First-principles data

When MgZr(BO3)2 (R-3) is calculated with r2SCAN, the crystallographic density Dx is 3.91 g/cm3, the energy relative to competing phases is 16 meV atom⁻¹ and the crystal binding energy relative to isolated atoms is 6.72 eV/atom. We ran r2SCAN on Mo3CoB3 (Cmcm) and found that its crystallographic density Dx is 8.84 g/cm3, its energy relative to competing phases is -5 meV atom⁻¹, its crystal binding energy relative to isolated atoms is 6.23 eV/atom and its density of states at the Fermi level is 0.46 per eV per atom. When MnPdO4 (P2/m) is calculated with r2SCAN+U, the crystallographic density Dx is 6.33 g/cm3 and the energy relative to competing phases is 29 meV atom⁻¹. When Ta2NbRe (Fm-3m) is calculated with r2SCAN, the crystallographic density Dx is 15.77 g/cm3, the energy relative to competing phases is 26 meV atom⁻¹, the crystal binding energy relative to isolated atoms is 7.75 eV/atom and the density of states at the Fermi level is 0.76 per eV per atom. When CaNi2P4 (Fddd) is calculated with r2SCAN, the crystallographic density Dx is 4.14 g/cm3, the energy relative to competing phases is 29 meV atom⁻¹, the crystal binding energy relative to isolated atoms is 4.26 eV/atom and the density of states at the Fermi level is 0.34 per eV per atom. We ran r2SCAN on Mg2TeO5 (Cmcm) and found that its crystallographic density Dx is 4.37 g/cm3, its energy relative to competing phases is 44 meV atom⁻¹ and its crystal binding energy relative to isolated atoms is 4.57 eV/atom. When Na2BaTa2O7 (I4/mmm) is calculated with r2SCAN, the crystallographic density Dx is 6.66 g/cm3, the energy relative to competing phases is 27 meV atom⁻¹ and the crystal binding energy relative to isolated atoms is 6.27 eV/atom. We ran r2SCAN on ZrTi3As4 (P3m1) and found that its crystallographic density Dx is 6.14 g/cm3, its energy relative to competing phases is 9 meV atom⁻¹, its crystal binding energy relative to isolated atoms is 5.02 eV/atom and its density of states at the Fermi level is 0.44 per eV per atom. When FeAl5 (I4/mcm) is calculated with r2SCAN, the crystallographic density Dx is 3.37 g/cm3, the energy relative to competing phases is 53 meV atom⁻¹, the crystal binding energy relative to isolated atoms is 3.87 eV/atom and the density of states at the Fermi level is 0.32 per eV per atom. When rock-salt CaSe (Fm-3m) is calculated with r2SCAN, the crystallographic density Dx is 3.78 g/cm3, the energy relative to competing phases is -388 meV atom⁻¹ and the crystal binding energy relative to isolated atoms is 4.63 eV/atom. As measured, it has a density of 3.82 g/cm³ and a cohesive energy of 185 kcal/mol. We ran r2SCAN on Nb2FeB2 (P4/mbm) and found that its crystallographic density Dx is 7.65 g/cm3, its energy relative to competing phases is 19 meV atom⁻¹, its crystal binding energy relative to isolated atoms is 6.64 eV/atom and its density of states at the Fermi level is 0.32 per eV per atom. When AgPd2Se3 (P-3m1) is calculated with r2SCAN+rVV10, the crystallographic density Dx is 7.70 g/cm3, the energy relative to competing phases is 5 meV atom⁻¹ and the crystal binding energy relative to isolated atoms is 3.67 eV/atom. We ran r2SCAN on 211 MAX phase Ta2AlC and found that its crystallographic density Dx is 11.67 g/cm3, its energy relative to competing phases is 5 meV atom⁻¹, its crystal binding energy relative to isolated atoms is 7.37 eV/atom and its density of states at the Fermi level is 0.31 per eV per atom. Measurements on it find a density of 11.46 g/cm³. When LiCu4Se4 (R-3m) (treated as non-magnetic) is calculated with r2SCAN, the crystallographic density Dx is 5.61 g/cm3, the crystal binding energy relative to isolated atoms is 3.35 eV/atom and the density of states at the Fermi level is 0.687 per eV per atom. We ran r2SCAN+rVV10 on AgGeF6 (P-1) and found that its crystallographic density Dx is 4.92 g/cm3, its energy relative to competing phases is -63 meV atom⁻¹ and its crystal binding energy relative to isolated atoms is 3.75 eV/atom. We ran r2SCAN+U+rVV10 on CoAs2O6 (P-31m) and found that its crystallographic density Dx is 5.72 g/cm3 and its energy relative to competing phases is -82 meV atom⁻¹.